Relaxed structures from a DFT study of the reaction O-H* + Ni(iPr-amd)2 → O-Ni(iPr-amd)* + HiPr-amd (first ligand exchange; iPr-amd = N,N'-diisopropylacetamidinato) on hydroxylated monoclinic HfO2(-111), with 2.3 terminal OH and 2.3 bridging OH per nm²

They can include metastable forms and reference structures, such as a clean host or a free molecule. Learned potentials proposed many of the starting structures, and made any amorphous part.

A slab (C16H46Hf36N4NiO78), relaxed in r2SCAN+rVV10 with the first 45 atoms held:
181
Lattice="11.8704 0 0 -4.9449 11.0328 0 0 0 30" pbc="T T F"
H 5.751 0.775 6.004
H 0.148 4.439 6
H 6.411 8.122 6.001
O 6.536 0.742 6.556
O 0.933 4.409 6.553
O 7.196 8.091 6.554
H 7.313 2.317 6.789
H 1.708 5.995 6.787
H -3.897 9.674 6.787
O 7.827 3.063 7.194
O 2.221 6.74 7.193
O -3.384 10.418 7.194
O 10.59 0.437 7.717
O 4.985 4.115 7.717
O -0.62 7.793 7.717
O 4.18 0.523 7.891
O -1.425 4.201 7.891
O 4.84 7.878 7.891
O 1.743 1.992 8.309
Hf 9.5 2.307 8.263
O 8.008 5.67 8.308
Hf 3.895 5.984 8.263
O 2.403 9.348 8.307
Hf -1.71 9.662 8.263
Hf 6.26 0.164 8.485
O 8.253 0.694 8.528
Hf 3.756 2.563 8.468
Hf 0.655 3.841 8.484
O 2.648 4.372 8.528
Hf -1.849 6.241 8.467
Hf 6.92 7.519 8.484
O -2.957 8.05 8.527
Hf 4.416 9.918 8.467
Hf 0.508 0.409 8.787
Hf 6.774 4.087 8.787
Hf 1.168 7.764 8.787
O 5.817 2.115 9.188
O 0.213 5.793 9.187
O 6.478 9.47 9.187
O -0.555 2.245 9.378
O 5.71 5.923 9.378
O 0.105 9.6 9.378
O 8.502 3.201 9.729
O 2.897 6.879 9.728
O -2.708 10.556 9.728
O 3.701 2.766 10.435
O -1.903 6.45 10.436
O 4.359 10.12 10.434
O 6.613 0.15 10.794
O 1.011 3.828 10.787
O 7.275 7.507 10.788
O 0.204 0.297 10.939
O 6.469 3.975 10.938
O 0.865 7.657 10.945
Hf 5.49 1.975 11.295
Hf -0.113 5.66 11.299
Hf 6.154 9.333 11.296
Hf -0.267 2.278 11.535
Hf 5.997 5.956 11.539
O 4.225 0.411 11.609
O -1.384 4.094 11.602
O 4.882 7.77 11.613
Hf 0.387 9.64 11.587
O 9.624 1.685 11.68
Hf 8.511 3.501 11.745
O 4.018 5.357 11.675
Hf 2.903 7.174 11.748
O -1.581 9.032 11.69
Hf -2.69 10.847 11.755
Hf 8.364 0.117 11.982
Hf 2.759 3.795 11.984
Hf -2.844 7.467 11.989
O 1.775 1.788 12.347
O 8.033 5.476 12.344
O 2.42 9.152 12.357
O 7.231 1.95 12.512
O 1.629 5.629 12.51
O -3.967 9.307 12.507
O 5.21 10.36 12.842
O 4.554 2.992 12.857
O -1.052 6.671 12.864
O -0.258 2.574 13.554
O 5.982 6.205 13.566
O 0.364 9.917 13.629
O 8.795 3.539 13.899
O 3.197 7.2 13.911
O -2.384 10.885 13.942
O 2.426 3.666 14.073
O -3.184 7.327 14.082
O 3.091 11.011 14.08
Hf 1.47 1.679 14.488
Hf 7.727 5.361 14.502
Hf 2.119 9.04 14.499
O 6.251 8.744 14.705
O 5.592 1.392 14.834
Hf 7.593 1.935 14.766
Hf 4.491 3.212 14.821
O 0.004 5.079 14.787
Hf 1.995 5.606 14.789
Hf -1.113 6.89 14.839
Hf -3.611 9.278 14.779
Hf 5.156 10.555 14.809
O 0.246 0.094 14.975
Hf -1.263 3.481 15.007
O 6.509 3.769 15.002
Hf 5.006 7.15 15.021
O 0.913 7.448 15.031
Hf -0.63 10.829 15.185
O 9.679 1.594 15.33
O 4.064 5.25 15.405
O -1.551 8.911 15.396
O 3.229 1.689 15.559
O -2.355 5.325 15.561
O 3.923 9.009 15.574
O 0.398 2.704 16.096
O 6.669 6.387 16.09
O 1.161 10.065 16.102
H 0.937 3.443 16.483
H 7.196 7.151 16.469
H 1.699 10.82 16.45
O 7.446 1.334 16.717
O 1.78 4.949 16.729
O 7.912 8.637 16.675
H 10.47 0.662 17.134
H 8.308 1.26 17.136
H 5.249 2.091 17.2
H 2.628 4.88 17.176
H -1.324 7.131 17.32
H -3.237 8.691 17.327
H 6.11 10 17.379
H 0.049 5.954 17.502
H 0.841 0.83 17.683
H 1.053 8.053 17.791
C 5.87 10.954 17.862
H 4.342 3.412 17.993
C -0.574 6.701 17.995
N 3.845 0.043 18.132
C 4.779 2.416 18.128
H 2.754 1.758 18.163
C 0.209 0.496 18.51
C 0.283 7.835 18.544
H 6.513 0.603 18.586
C 3.697 1.438 18.612
H 8.569 6.247 18.594
N -0.538 9.034 18.617
C -0.087 10.26 18.576
H 5.056 10.789 18.57
H -0.634 2.475 18.735
H 2.004 9.927 18.677
H 5.592 2.527 18.849
H -1.147 6.201 18.776
H 6.879 6.627 18.878
Ni -2.274 9.709 18.889
C 1.28 10.677 19.004
N -3.928 10.565 19.243
C -0.12 1.731 19.349
C 7.798 6.298 19.364
H 0.79 2.184 19.745
H 1.472 6.473 19.715
H 7.637 5.289 19.755
C 0.977 7.439 19.845
H 5.484 8.679 19.834
C 7.477 9.496 19.88
N -3.426 8.596 19.972
C 3.563 1.522 20.131
H 1.731 8.17 20.139
H 1.316 10.721 20.095
H 11.106 1.475 20.194
H 3.348 2.551 20.432
H 2.757 0.879 20.487
C 8.199 7.26 20.484
C 6.099 9.338 20.452
H 5.606 10.302 20.533
H 4.494 1.224 20.62
H -1.614 6.625 20.654
H 0.26 7.351 20.661
H 7.35 7.323 21.175
C -2.487 6.751 21.29
H 6.155 8.901 21.449
H 9.152 5.783 21.739
H -2.23 7.454 22.084

A slab (C16H46Hf36N4NiO78), relaxed in r2SCAN+rVV10 with the first 45 atoms held:
181
Lattice="11.8704 0 0 -4.9449 11.0328 0 0 0 30" pbc="T T F"
H 5.751 0.775 6.004
H 0.148 4.439 6
H 6.411 8.122 6.001
O 6.536 0.742 6.556
O 0.933 4.409 6.553
O 7.196 8.091 6.554
H 7.313 2.317 6.789
H 1.708 5.995 6.787
H -3.897 9.674 6.787
O 7.827 3.063 7.194
O 2.221 6.74 7.193
O -3.384 10.418 7.194
O 10.59 0.437 7.717
O 4.985 4.115 7.717
O -0.62 7.793 7.717
O 4.18 0.523 7.891
O -1.425 4.201 7.891
O 4.84 7.878 7.891
O 1.743 1.992 8.309
Hf 9.5 2.307 8.263
O 8.008 5.67 8.308
Hf 3.895 5.984 8.263
O 2.403 9.348 8.307
Hf -1.71 9.662 8.263
Hf 6.26 0.164 8.485
O 8.253 0.694 8.528
Hf 3.756 2.563 8.468
Hf 0.655 3.841 8.484
O 2.648 4.372 8.528
Hf -1.849 6.241 8.467
Hf 6.92 7.519 8.484
O -2.957 8.05 8.527
Hf 4.416 9.918 8.467
Hf 0.508 0.409 8.787
Hf 6.774 4.087 8.787
Hf 1.168 7.764 8.787
O 5.817 2.115 9.188
O 0.213 5.793 9.187
O 6.478 9.47 9.187
O -0.555 2.245 9.378
O 5.71 5.923 9.378
O 0.105 9.6 9.378
O 8.502 3.201 9.729
O 2.897 6.879 9.728
O -2.708 10.556 9.728
O 3.698 2.766 10.434
O -1.904 6.451 10.439
O 4.36 10.12 10.433
O 6.612 0.15 10.783
O 1.006 3.828 10.789
O 7.278 7.502 10.792
O 0.205 0.299 10.938
O 6.471 3.978 10.939
O 0.864 7.652 10.94
Hf 5.49 1.976 11.294
Hf -0.12 5.659 11.303
Hf 6.156 9.33 11.297
Hf -0.268 2.278 11.549
Hf 5.999 5.955 11.55
Hf 0.392 9.632 11.543
O 4.222 0.413 11.615
O -1.381 4.09 11.616
O 4.886 7.768 11.614
O 9.626 1.683 11.677
O 4.019 5.357 11.677
Hf 2.909 7.172 11.75
O -1.582 9.035 11.685
Hf 8.512 3.496 11.751
Hf -2.702 10.848 11.753
Hf 8.362 0.12 11.98
Hf 2.754 3.793 11.982
Hf -2.846 7.473 12.003
O 2.432 9.149 12.348
O 1.765 1.794 12.354
O 8.04 5.471 12.358
O 7.235 1.952 12.502
O 1.631 5.627 12.511
O -3.971 9.305 12.508
O 4.548 3.003 12.844
O 5.212 10.366 12.841
O -1.059 6.67 12.869
O -0.28 2.544 13.585
O 5.988 6.211 13.577
O 0.39 9.907 13.569
O 8.807 3.516 13.921
O 3.208 7.205 13.915
O -2.417 10.891 13.925
O 2.419 3.651 14.08
O -3.181 7.336 14.106
O 3.083 11.018 14.074
Hf 1.468 1.682 14.513
Hf 7.74 5.354 14.51
Hf 2.13 9.039 14.497
O 5.596 1.392 14.741
O 6.253 8.747 14.732
Hf 7.59 1.925 14.795
Hf 4.495 3.207 14.805
O -0.003 5.069 14.784
Hf 1.994 5.603 14.782
Hf -1.112 6.888 14.847
Hf -3.616 9.285 14.831
Hf 5.155 10.569 14.802
O 0.238 0.099 15.008
O 6.509 3.766 15.004
Hf 5.01 7.156 15.039
O 0.913 7.451 14.974
Hf -0.602 10.826 15.026
Hf -1.262 3.465 15.054
O 9.657 1.56 15.409
O 4.06 5.237 15.371
O -1.543 8.943 15.37
O 3.262 1.666 15.58
O -2.347 5.323 15.575
O 3.917 9.029 15.551
O 0.418 2.706 16.117
O 6.69 6.372 16.075
O 1.072 10.063 16.102
H 0.941 3.451 16.508
H 1.588 10.818 16.491
H 7.191 7.07 16.56
O 7.291 1.338 16.734
O 1.741 5.017 16.733
O 7.935 8.753 16.75
H 8.101 1.293 17.25
H 0.119 6.526 17.213
H 2.544 4.986 17.259
H -1.385 7.553 17.309
H -3.35 8.776 17.513
H 9.129 3.284 17.619
H 4.669 4.506 17.582
H 4.551 6.616 17.551
H 5.885 3.231 17.824
C -0.536 7.123 17.855
H 5.829 8.763 17.886
H 4.067 8.966 18.075
H 0.064 7.972 18.19
C 5.343 4.046 18.309
H -1.548 5.398 18.467
C 4.959 8.501 18.495
C 4.791 6.994 18.573
C 9.29 3.089 18.683
H 9.431 2.013 18.823
C 6.299 5.091 18.803
H 10.217 3.57 18.992
N 7.588 4.877 19.047
C -1.069 6.236 18.973
N 6.018 6.371 19.013
H 1.376 0.009 19.106
H 4.741 3.629 19.121
H 2.68 7.093 19.051
H 6.66 10.414 19.124
H 0.751 5.11 19.24
H 7.282 2.851 19.334
C 8.085 3.582 19.487
H 3.436 5.568 19.531
C 3.592 6.644 19.455
Ni 7.874 6.701 19.493
H 5.12 8.897 19.497
N -2.146 6.851 19.735
C -4.4 10.768 19.759
C 0.04 5.668 19.855
H -1.089 9.954 19.926
C -2.223 8.133 20.09
N -3.496 8.493 20.089
H 0.212 0.635 20.281
H -0.123 8.514 20.299
H 0.589 6.455 20.377
H 3.755 7.03 20.464
C -1.072 9.012 20.478
H -0.379 4.999 20.608
C -3.97 9.695 20.759
C 8.415 3.626 20.978
H 9.154 4.409 21.165
H 8.818 2.67 21.32
H 5.991 8.804 21.259
H -3.135 10.112 21.336
H -1.127 9.253 21.542
H 7.524 3.861 21.563
C 6.803 9.335 21.756
H 6.398 10.229 22.233
H 7.197 8.674 22.529

A slab (C16H46Hf36N4NiO78), relaxed in r2SCAN+rVV10 with the first 45 atoms held:
181
Lattice="11.8704 0 0 -4.9449 11.0328 0 0 0 30" pbc="T T F"
H 5.751 0.775 6.004
H 0.148 4.439 6
H 6.411 8.122 6.001
O 6.536 0.742 6.556
O 0.933 4.409 6.553
O 7.196 8.091 6.554
H 7.313 2.317 6.789
H 1.708 5.995 6.787
H -3.897 9.674 6.787
O 7.827 3.063 7.194
O 2.221 6.74 7.193
O -3.384 10.418 7.194
O 10.59 0.437 7.717
O 4.985 4.115 7.717
O -0.62 7.793 7.717
O 4.18 0.523 7.891
O -1.425 4.201 7.891
O 4.84 7.878 7.891
O 1.743 1.992 8.309
Hf 9.5 2.307 8.263
O 8.008 5.67 8.308
Hf 3.895 5.984 8.263
O 2.403 9.348 8.307
Hf -1.71 9.662 8.263
Hf 6.26 0.164 8.485
O 8.253 0.694 8.528
Hf 3.756 2.563 8.468
Hf 0.655 3.841 8.484
O 2.648 4.372 8.528
Hf -1.849 6.241 8.467
Hf 6.92 7.519 8.484
O -2.957 8.05 8.527
Hf 4.416 9.918 8.467
Hf 0.508 0.409 8.787
Hf 6.774 4.087 8.787
Hf 1.168 7.764 8.787
O 5.817 2.115 9.188
O 0.213 5.793 9.187
O 6.478 9.47 9.187
O -0.555 2.245 9.378
O 5.71 5.923 9.378
O 0.105 9.6 9.378
O 8.502 3.201 9.729
O 2.897 6.879 9.728
O -2.708 10.556 9.728
O 3.697 2.767 10.435
O -1.903 6.451 10.438
O 4.36 10.122 10.434
O 6.613 0.147 10.783
O 1.007 3.828 10.789
O 7.277 7.504 10.791
O 0.205 0.301 10.939
O 6.47 3.977 10.939
O 0.865 7.653 10.94
Hf 5.49 1.976 11.294
Hf -0.117 5.658 11.302
Hf 6.154 9.332 11.296
Hf 5.998 5.956 11.545
Hf 0.393 9.632 11.544
O 4.223 0.414 11.615
Hf -0.268 2.28 11.551
O -1.382 4.09 11.616
O 4.885 7.769 11.612
O 9.627 1.68 11.678
O 4.019 5.358 11.675
O -1.582 9.038 11.685
Hf 8.512 3.492 11.751
Hf 2.908 7.17 11.752
Hf -2.701 10.852 11.752
Hf 8.361 0.117 11.983
Hf 2.753 3.796 11.985
Hf -2.844 7.475 11.997
O 1.765 1.798 12.357
O 8.039 5.47 12.352
O 2.433 9.147 12.353
O 7.233 1.947 12.5
O 1.63 5.627 12.511
O -3.972 9.309 12.506
O 4.548 3.003 12.846
O 5.212 10.361 12.845
O -1.053 6.674 12.867
O -0.278 2.55 13.587
O 5.982 6.217 13.572
O 0.393 9.907 13.571
O 8.804 3.503 13.916
O 3.206 7.199 13.921
O -2.412 10.896 13.921
O 2.426 3.66 14.086
O -3.18 7.342 14.092
O 3.083 11.015 14.08
Hf 1.469 1.686 14.515
Hf 7.736 5.353 14.492
Hf 2.131 9.035 14.503
O 5.6 1.396 14.748
Hf 7.594 1.923 14.798
Hf 4.497 3.211 14.807
O 0.001 5.07 14.796
Hf 1.993 5.604 14.804
Hf -1.111 6.888 14.841
O 6.258 8.749 14.752
Hf -3.612 9.286 14.816
Hf 5.157 10.567 14.807
O 0.242 0.099 15.006
O 6.511 3.769 15.003
Hf 5.011 7.153 15.044
O 0.912 7.452 14.994
Hf -0.6 10.83 15.024
Hf -1.265 3.465 15.059
O 9.664 1.554 15.406
O 4.069 5.24 15.399
O -1.538 8.946 15.369
O -2.353 5.323 15.527
O 3.265 1.67 15.58
O 3.916 9.024 15.556
O 0.422 2.705 16.116
O 6.706 6.376 16.07
O 1.072 10.067 16.108
H 0.941 3.445 16.52
H 7.212 7.095 16.526
H 1.587 10.817 16.501
O 7.309 1.368 16.747
O -3.895 8.718 16.737
O 1.756 5.021 16.752
H 8.123 1.314 17.257
H 2.573 4.971 17.256
H -1.044 7.789 17.34
H 9.063 3.518 17.407
H 0.039 6.357 17.407
H -3.2 8.67 17.4
H 4.919 4.811 17.702
H -1.714 6.186 17.73
H 4.777 6.856 17.653
H 6.204 3.604 17.818
C -0.844 6.835 17.844
H 5.974 9.059 17.903
H 4.197 9.17 18.045
C 9.503 3.507 18.411
H -1.51 4.179 18.418
C 5.66 4.371 18.371
C 5.106 8.787 18.51
H 9.862 2.496 18.625
C 5.015 7.278 18.658
C 6.594 5.438 18.861
N 7.885 5.25 19.107
N 6.275 6.707 19.09
H 5.137 3.892 19.204
H 2.912 7.317 19.176
H 7.611 3.204 19.313
C -0.618 7.111 19.333
H 6.737 10.717 19.297
C 8.424 3.934 19.408
H 0.054 7.974 19.413
H 1.026 5.728 19.546
H 5.211 9.251 19.488
H 1.361 0.44 19.63
C 3.846 6.903 19.569
H -0.739 10.123 19.637
H 3.731 5.822 19.661
Ni 8.109 7.079 19.659
H -0.535 5.042 19.991
C 0.072 5.944 20.031
N -1.885 7.45 19.958
C 0.456 0.044 20.096
C -2.173 8.695 20.333
N -3.485 8.838 20.413
H -0.048 0.865 20.613
H 4.011 7.309 20.57
C -1.15 9.764 20.584
C 8.91 3.887 20.856
H 9.4 2.936 21.078
H 9.608 4.7 21.052
H 0.252 6.181 21.081
C -4.135 9.955 21.074
H -1.585 10.617 21.099
H -0.32 9.378 21.176
H 5.872 8.863 21.258
H 8.065 4.011 21.535
H -3.426 10.375 21.802
C 6.546 9.447 21.882
H 5.989 10.276 22.323
H 6.892 8.793 22.684

A slab (C16H46Hf36N4NiO78, net moment 2 μB), relaxed in r2SCAN+rVV10 with the first 45 atoms held:
181
Lattice="11.8704 0 0 -4.9449 11.0328 0 0 0 30" pbc="T T F"
H 5.751 0.775 6.004
H 0.148 4.439 6
H 6.411 8.122 6.001
O 6.536 0.742 6.556
O 0.933 4.409 6.553
O 7.196 8.091 6.554
H 7.313 2.317 6.789
H 1.708 5.995 6.787
H -3.897 9.674 6.787
O 7.827 3.063 7.194
O 2.221 6.74 7.193
O -3.384 10.418 7.194
O 10.59 0.437 7.717
O 4.985 4.115 7.717
O -0.62 7.793 7.717
O 4.18 0.523 7.891
O -1.425 4.201 7.891
O 4.84 7.878 7.891
O 1.743 1.992 8.309
Hf 9.5 2.307 8.263
O 8.008 5.67 8.308
Hf 3.895 5.984 8.263
O 2.403 9.348 8.307
Hf -1.71 9.662 8.263
Hf 6.26 0.164 8.485
O 8.253 0.694 8.528
Hf 3.756 2.563 8.468
Hf 0.655 3.841 8.484
O 2.648 4.372 8.528
Hf -1.849 6.241 8.467
Hf 6.92 7.519 8.484
O -2.957 8.05 8.527
Hf 4.416 9.918 8.467
Hf 0.508 0.409 8.787
Hf 6.774 4.087 8.787
Hf 1.168 7.764 8.787
O 5.817 2.116 9.188
O 0.213 5.793 9.187
O 6.478 9.47 9.187
O -0.556 2.245 9.378
O 5.71 5.923 9.378
O 0.104 9.6 9.378
O 8.502 3.201 9.728
O 2.897 6.879 9.728
O -2.708 10.556 9.728
O 3.695 2.763 10.431
O -1.899 6.455 10.435
O 4.36 10.119 10.434
O 6.613 0.138 10.785
O 1.009 3.831 10.786
O 7.273 7.514 10.798
O 0.203 0.295 10.939
O 6.468 3.982 10.947
O 0.867 7.654 10.939
Hf 5.491 1.975 11.29
Hf -0.114 5.66 11.296
Hf 6.154 9.329 11.296
Hf -0.267 2.277 11.535
Hf 0.39 9.628 11.545
O 4.224 0.409 11.622
O -1.38 4.092 11.603
Hf 5.991 5.97 11.597
O 4.883 7.768 11.607
O 9.63 1.672 11.673
Hf 8.511 3.49 11.735
O 4.022 5.359 11.694
O -1.59 9.04 11.67
Hf 2.918 7.171 11.763
Hf -2.702 10.848 11.751
Hf 8.362 0.112 11.98
Hf 2.754 3.795 11.978
Hf -2.847 7.483 11.991
O 1.774 1.79 12.345
O 8.048 5.482 12.322
O 2.429 9.142 12.359
O 7.236 1.943 12.484
O 1.636 5.637 12.514
O -3.985 9.311 12.527
O 4.54 2.996 12.829
O -1.045 6.687 12.852
O 5.202 10.329 12.859
O -0.268 2.549 13.557
O 5.999 6.258 13.634
O 0.363 9.857 13.58
O 8.809 3.503 13.879
O -2.412 10.872 13.923
O 3.23 7.211 13.973
O 2.421 3.652 14.071
O -3.158 7.36 14.09
O 3.072 11.017 14.074
Hf 7.748 5.339 14.435
Hf 1.475 1.687 14.496
Hf 2.134 9.027 14.498
O 5.588 1.372 14.708
Hf 7.583 1.932 14.769
Hf 4.492 3.2 14.788
O 0.008 5.074 14.752
Hf 2.007 5.607 14.789
Hf -1.099 6.883 14.819
Hf -3.629 9.294 14.825
Hf 5.144 10.576 14.815
O 0.228 0.119 14.943
O 6.503 3.754 14.922
O 6.265 8.766 14.901
Hf -1.256 3.467 15.006
O 0.91 7.45 15.033
Hf -0.607 10.821 15.027
Hf 5.017 7.157 15.264
O 9.642 1.579 15.39
O 4.057 5.206 15.39
O -1.568 8.928 15.44
O -2.329 5.3 15.504
O 3.261 1.659 15.572
O 3.895 9.062 15.565
O 6.84 6.3 16.007
O 0.414 2.715 16.088
O 1.074 10.089 16.108
H 0.934 3.471 16.474
H 1.57 10.862 16.475
O 7.24 1.474 16.732
O 1.722 4.995 16.73
H 7.103 6.533 16.902
O -3.815 9.107 16.903
H 11.215 0.573 17.21
H 5.44 4.584 17.156
H 2.551 4.862 17.199
H 8.012 1.539 17.3
H -2.929 9.006 17.269
H 8.859 5.834 17.483
H -1.243 7.539 17.459
H -0.563 5.882 17.562
H 2.422 7.661 17.64
N 5.059 7.261 17.691
H 3.914 10.943 17.735
H 2.473 9.387 18.016
C -1.164 6.637 18.081
C 4.387 8.41 18.088
C 10.807 0.687 18.214
C 5.498 4.843 18.208
H 10.505 1.73 18.324
C 2.9 8.418 18.265
N 5.179 9.412 18.306
H 3.623 5.87 18.412
C -2.557 6.101 18.436
Ni 6.92 8.429 18.448
H 9.828 4.009 18.547
H 6.55 4.999 18.455
C 4.693 6.089 18.545
C 4.7 10.78 18.486
H 5.137 4.005 18.807
H 11.622 0.484 18.907
H -0.586 6.932 18.959
N 8.424 7.108 19.006
C 9.401 4.774 19.204
H 2.643 8.194 19.304
H 8.409 4.44 19.512
H 8.704 1.033 19.943
C 4.095 11.029 19.865
C 4.93 6.412 20.024
H -1.835 4.818 20.09
C -3.178 7.816 20.096
H 3.239 10.382 20.059
H 5.996 6.604 20.191
N -3.948 8.893 20.219
H 4.373 7.285 20.367
H 1.68 0.417 20.605
H 4.64 5.562 20.646
H 4.838 10.855 20.643
H -1.548 6.594 20.81
H -0.063 0.403 20.888
C -2.132 7.451 21.119
C 0.898 0.087 21.29
H -1.454 8.288 21.296
C -3.993 9.61 21.485
H 5.767 9.25 21.786
H -3.075 9.407 22.048
H -2.606 7.208 22.073
H 1.038 0.594 22.247
C 6.702 9.118 22.333
H 6.805 8.054 22.557
H 6.634 9.665 23.277

A slab (C8H28Hf36N2NiO78), relaxed in r2SCAN+rVV10 with the first 45 atoms held:
153
Lattice="11.8704 0 0 -4.9449 11.0328 0 0 0 30" pbc="T T F"
H 5.751 0.775 6.004
H 0.148 4.439 6
H 6.411 8.122 6.001
O 6.536 0.742 6.556
O 0.933 4.409 6.553
O 7.196 8.091 6.554
H 7.313 2.317 6.789
H 1.708 5.995 6.787
H -3.897 9.674 6.787
O 7.827 3.063 7.194
O 2.221 6.74 7.193
O -3.384 10.418 7.194
O 10.59 0.437 7.717
O 4.985 4.115 7.717
O -0.62 7.793 7.717
O 4.18 0.523 7.891
O -1.425 4.201 7.891
O 4.84 7.878 7.891
O 1.743 1.992 8.309
Hf 9.5 2.307 8.263
O 8.008 5.67 8.308
Hf 3.895 5.984 8.263
O 2.403 9.348 8.307
Hf -1.71 9.662 8.263
Hf 6.26 0.164 8.485
O 8.253 0.694 8.528
Hf 3.756 2.563 8.468
Hf 0.655 3.841 8.484
O 2.648 4.372 8.528
Hf -1.849 6.241 8.467
Hf 6.92 7.519 8.484
O -2.957 8.05 8.527
Hf 4.416 9.918 8.467
Hf 0.508 0.409 8.787
Hf 6.774 4.087 8.787
Hf 1.168 7.764 8.787
O 5.817 2.115 9.188
O 0.213 5.793 9.187
O 6.478 9.47 9.187
O -0.555 2.245 9.378
O 5.71 5.923 9.378
O 0.105 9.6 9.378
O 8.502 3.201 9.729
O 2.897 6.879 9.728
O -2.708 10.556 9.728
O 3.7 2.777 10.438
O -1.89 6.462 10.441
O 4.363 10.133 10.425
O 6.607 0.169 10.774
O 1.022 3.855 10.805
O 7.287 7.497 10.801
O 0.193 0.292 10.933
O 0.859 7.647 10.944
O 6.47 3.982 10.954
Hf 5.485 1.987 11.296
Hf -0.107 5.658 11.298
Hf 6.157 9.329 11.29
Hf -0.272 2.29 11.524
Hf 0.388 9.64 11.53
O 4.216 0.405 11.592
O -1.387 4.094 11.558
Hf 5.99 5.964 11.597
O 4.883 7.769 11.558
O 9.631 1.688 11.695
O 4.013 5.361 11.695
Hf 2.917 7.195 11.736
O -1.576 9.015 11.713
Hf 8.513 3.505 11.769
Hf -2.699 10.836 11.752
Hf 8.358 0.132 11.96
Hf 2.767 3.795 12.012
Hf -2.853 7.453 12.004
O 1.741 1.78 12.316
O 2.415 9.185 12.307
O 8.042 5.469 12.374
O 7.222 1.961 12.518
O -3.976 9.299 12.516
O 1.64 5.654 12.579
O 5.188 10.332 12.83
O 4.526 2.949 12.873
O -1.063 6.586 12.889
O -0.28 2.647 13.557
O 6.012 6.276 13.61
O 0.389 9.929 13.57
O 3.26 7.305 13.834
O 8.825 3.525 13.944
O -2.377 10.879 13.93
O 8.026 0.019 14.049
O 2.385 3.641 14.083
O -3.169 7.337 14.107
Hf 1.414 1.673 14.451
Hf 7.717 5.361 14.523
Hf 2.163 9.078 14.462
O 5.552 1.371 14.848
Hf 7.597 1.942 14.793
Hf 4.462 3.196 14.848
Hf 2.094 5.708 14.754
Hf -1.086 6.882 14.837
O 6.229 8.743 14.821
Hf -3.65 9.261 14.809
Hf 5.153 10.584 14.786
O 0.226 0.066 14.902
O 0.911 7.5 14.859
O 6.506 3.752 15.023
Hf -0.596 10.76 15.045
Hf -1.165 3.45 15.133
O 0.137 5.134 15.122
O 4.125 5.167 15.058
Hf 4.909 7.164 15.166
O 9.682 1.587 15.428
O -1.532 8.894 15.444
O -2.318 5.328 15.565
O 3.909 9.134 15.574
O 3.115 1.664 15.707
O 0.493 2.579 16.05
O 1.095 10.016 16.113
O 6.657 6.37 16.15
O 3.093 6.756 16.443
H 7.173 7.117 16.541
H 1.623 10.773 16.485
O 7.382 1.258 16.724
H 2.672 7.526 16.841
O -3.881 8.731 16.764
Ni 2.173 2.915 16.854
H 8.239 1.163 17.15
H 5.34 2.313 17.146
H -3.047 8.671 17.239
H -1.052 4.499 17.528
H 0.33 6.564 17.467
N 3.759 3.542 17.641
H 6.2 4.601 17.819
C 4.973 2.823 18.045
N 1.785 4.344 18
H -0.478 3.064 18.427
H 7.04 3.166 18.414
C 3.032 4.333 18.447
C 6.114 3.739 18.482
C -0.63 4.141 18.472
C 0.497 6.379 18.531
H 3.887 1.06 18.679
C 0.668 4.881 18.775
H 1.383 6.944 18.823
C 4.682 1.712 19.05
H -0.359 6.759 19.094
H 5.58 1.11 19.204
H -1.368 4.37 19.242
H 4.306 5.785 19.302
H 6.002 4.083 19.51
C 3.538 5.083 19.632
H 0.88 4.725 19.842
H 4.365 2.118 20.014
H 2.742 5.642 20.117
H 3.993 4.413 20.362
